Calculated properties

HSE06 predicts that an O-vacancy defect close to the Al2O3-on-In0.5Ga0.5As(001) interface (In0.5Ga0.5As termination: As) (1.8 Å into the amorphous Al2O3 from interface 1, the upper As-terminated (001) face of In0.5Ga0.5As against Al2O3, total charge +1, reaction: H in the O vacancy → the vacancy + H on a nearby anion) (remark: one path at one site in one model; an end point may not be fully relaxed; may include a change elsewhere in the stack; more than one step, with one saddle converged; the path dips below its end; not checked against measurements) has a reverse energy barrier of 0.64 eV. HSE06 gives the gallium–oxygen complex (Ga_Zn–O_i) in IGZO (P2/m, monoclinic) (S = 1/2 center in charge state 0, symmetry close to C1, host with ordered rows of Ga and Zn) (remark: this charge is never the stable one) an integrated spin density summed over all Ga sites of -0.01 electrons, an integrated spin density summed over all In sites of 0.00 electrons, an integrated spin density summed over all O sites of 1.00 electrons and an integrated spin density summed over all Zn sites of 0.01 electrons.